{"compound": "bare monoclinic ZrO2(-111)", "system": "surface Zr atom (bonded to 6 O, and to F of the adsorbate; 0.9 Å below the adsorbate-free surface's top heavy atom; one of 3 alike) beside reacted WF6 (split into F5W (on O and Zr) and F (on Zr)), coverage 0.75 per nm²", "method": "HSE06 ΔSCF on r2SCAN+rVV10 geometries", "remark": "its lab check passed, but had no case like this; other products may be lower; less sure for a transition metal in a compound", "zirconium 3d5/2 core-electron binding energy shift (ΔCEBE) from the same level in the substrate [eV]": 0.30}
{"compound": "α-cristobalite SiO2(101) with 4.9 single silanols per nm²", "system": "Zr atom (in C6H20HfN3O3Zr; bonded to 2 O and 3 N) of the adsorbed product of the step Hf-O-H* + Zr(NMe2)4 → Hf-O-Zr(NMe2)3* + HNMe2 (earlier: HfCl4 binds at O-H and loses Cl as HCl, then H2O replaces the grafted group's Cl with OH, releasing HCl (three times)), coverage 0.61 per nm²", "method": "PBEsol ΔSCF on r2SCAN+rVV10 geometries", "remark": "not checked against measurements; the product may have lower forms; less sure for a transition metal in a compound", "core-level Zr 3d5/2 binding-energy shift (relative to Zr bonded to 4 N in gaseous Zr(NMe2)4) [eV]": 0.68}